Computed values

OFR2 run on Ba₃PbCu₄Te₈ in I4mm, No. 107 (remark: doubtful: it includes the strain energy of another functional's geometry) finished: mixing enthalpy with respect to P4/nmm BaCuTe₂ and P4/nmm PbCuTe₂ = -4.164 meV per atom